First-principles data

InGaZnO$_4$ (amorphous, quench rate = 3 K/ps), O atom (bonded to 2 In and 2 Zn; 3.58 Å from the defect) at an O vacancy (charge 0; the missing O was bonded to 1 Ga and 2 Zn; nearest metals Ga at 1.4 Å, Zn at 1.8 Å, Zn at 1.9 Å, Ga at 2.9 Å and Ga at 3.0 Å) by r²SCAN (remark: such values missed their lab check; a learned potential made the glass) -> electric quadrupole coupling constant C_Q of the O-17 nucleus -2.01 MHz, quadrupolar asymmetry 0.76